Simulation summary

Compound	System	Method	Remark	Standard Gibbs energy change (ΔG°, 25 °C) [kJ/mol]
aqueous conversion of [Cu(NO3)(OH)(H2O)3] (square pyramidal, doublet, ligand bound by 1 O) to [Cu(NO3)(OH)(H2O)4] (octahedral, doublet, ligand bound by 1 O)	balanced by liquid water; ligand, in any protonation state: nitrate	LC-ωPBE-D3(BJ)/SMD//B3LYP-D4 with no outer waters	not checked against measurements	16.0
aqueous conversion of [Co(NO3)2(H2O)3] (distorted pentagonal bipyramidal, quartet, ligand bound by 4 O) to [Co(NO3)2(H2O)3] (octahedral, quartet, ligand bound by 3 O)	ligand, in any protonation state: nitrate	LC-ωPBE-D3(BJ)/SMD//B3LYP-D4 with no outer waters	not checked against measurements	1.1
aqueous conversion of [Cu(H2PO4)(H2O)3] (roughly tetrahedral, singlet, ligand bound by 1 phosphoryl O, protonated at phosphoryl O ×2) to [Cu(H2PO4)(H2O)2] (T-shaped, singlet, ligand bound by 1 phosphoryl O, protonated at phosphoryl O ×2)	balanced by liquid water; ligand, in any protonation state: phosphate	ωB97M-V/SMD//B3LYP-D4 with no outer waters	not checked against measurements	-12.8
aqueous conversion of [Cd(NH2OH)(OH)(H2O)4]⁺ (octahedral, singlet, ligand bound by 1 amine N, protonated at O on N) to [Cd(NH2OH)(OH)(H2O)3]⁺ (trigonal bipyramidal, singlet, ligand bound by 1 amine N, protonated at O on N)	balanced by liquid water; ligand, in any protonation state: hydroxylamine	ωB97M-V/SMD//B3LYP-D4 with no outer waters	not checked against measurements	5.7
the aqueous conversion of [Ni(C2H4NO2)(OH)(H2O)3] (octahedral, triplet, ligand bound by 1 amine N and 1 carboxyl O) to [Ni(C2H4NO2)(OH)(H2O)2] (square pyramidal, triplet, ligand bound by 1 amine N and 1 carboxyl O)	balanced by liquid water; ligand, in any protonation state: glycinate	r²SCAN-D4/SMD//B3LYP-D4 with no outer waters	not checked against measurements	10.7
process [GaF2(OH)(H2O)3](aq) → [GaF2(OH)(H2O)2](aq) (octahedral singlet to trigonal bipyramidal singlet)	water gained or lost referenced to the liquid	r²SCAN-D4/SMD//B3LYP-D4 with no outer waters	not checked against measurements	-5.5
aqueous conversion of [Hf(C2H5O2)(OH)3(H2O)] (distorted octahedral, singlet, ligand bound by 1 alcohol O and 1 alcohol OH, protonated at coordinated alcohol O) to [Hf(C2H6O2)(OH)4(H2O)] (octahedral, singlet, ligand bound by 1 alcohol OH, protonated at alcohol O and coordinated alcohol O)	balanced by liquid water; ligand, in any protonation state: ethylene glycol	LC-ωPBE-D3(BJ)/SMD//B3LYP-D4 with no outer waters	not checked against measurements	15.9
aqueous conversion of [Cd(C2H2N3)(H2O)5]⁺ (octahedral, singlet, ligand bound by 1 ring N) to [Cd(C2H2N3)(H2O)4]⁺ (trigonal bipyramidal, singlet, ligand bound by 1 ring N)	balanced by liquid water; ligand, in any protonation state: 1,2,4-triazole	r²SCAN-D4/SMD//B3LYP-D4 with no outer waters	not checked against measurements	6.1
aqueous conversion of [TiO(CHO2)(OH)(H2O)3] (distorted octahedral, singlet, ligand bound by 1 carboxyl O) to [Ti(CH2O2)(OH)4] (trigonal bipyramidal, singlet, ligand bound by 1 carboxyl O, protonated at carboxyl O)	balanced by liquid water; ligand, in any protonation state: formate	r²SCAN-D4/SMD//B3LYP-D4 with no outer waters	not checked against measurements	-1.6
aqueous conversion of [In(C4H5NO4)(H2O)3]⁺ (octahedral, singlet, ligand bound by 1 amine N and 2 carboxyl O) to [In(C4H6NO4)(OH)(H2O)4]⁺ (octahedral, singlet, ligand bound by 1 carboxyl O, protonated at amine N)	balanced by liquid water; ligand, in any protonation state: L-aspartate	ωB97M-V/SMD//B3LYP-D4 with 12 explicit outer waters and a learned potential's vibrations	not checked against measurements; unsure by about 10 kJ/mol	16.0
aqueous conversion of [YCl2(OH)(H2O)4] (pentagonal bipyramidal, singlet) to [YCl2(OH)(H2O)5] (dodecahedral, singlet)	water gained or lost referenced to the liquid	LC-ωPBE-D3(BJ)/SMD//B3LYP-D4 with no outer waters	not checked against measurements	9.9
aqueous conversion of [Bi(C6H4O2)(H2O)3]⁺ (roughly square pyramidal, singlet, ligand bound by 2 phenolic O) to [Bi(C6H4O2)(H2O)4]⁺ (octahedral, singlet, ligand bound by 2 phenolic O)	balanced by liquid water; ligand, in any protonation state: catecholate	PBE0-D3(BJ)/SMD//B3LYP-D4 with no outer waters	not checked against measurements	6.5
aqueous conversion of [Fe(C2O4)(H2O)4] (octahedral, quintet, ligand bound by 2 carboxyl O) to [Fe(C2O4)(H2O)5] (pentagonal bipyramidal, quintet, ligand bound by 2 carboxyl O)	balanced by liquid water; ligand, in any protonation state: oxalate	LC-ωPBE-D3(BJ)/SMD//B3LYP-D4 with no outer waters	not checked against measurements	33.4
aqueous conversion of [In(C4H13N3)(H2O)3]³⁺ (distorted octahedral, singlet, ligand bound by 3 amine N) to [In(C4H13N3)(H2O)4]³⁺ (capped trigonal prismatic, singlet, ligand bound by 3 amine N)	balanced by liquid water; ligand, in any protonation state: diethylenetriamine	ωB97M-V/SMD//B3LYP-D4 with no outer waters	not checked against measurements	14.7
aqueous conversion of [Mg(C3H2O4)(H2O)4] (octahedral, singlet, ligand bound by 2 carboxyl O) to [Mg(C3H2O4)(H2O)5] (octahedral, singlet, ligand bound by 1 carboxyl O)	balanced by liquid water; ligand, in any protonation state: malonate	ωB97M-V/SMD//B3LYP-D4 with no outer waters	not checked against measurements	22.1
aqueous conversion of [VCl2(OH)(H2O)3]⁺ (octahedral, doublet) to [VCl2(OH)(H2O)2]⁺ (trigonal bipyramidal, doublet)	water gained or lost referenced to the liquid	LC-ωPBE-D3(BJ)/SMD//B3LYP-D4 with no outer waters	not checked against measurements	22.3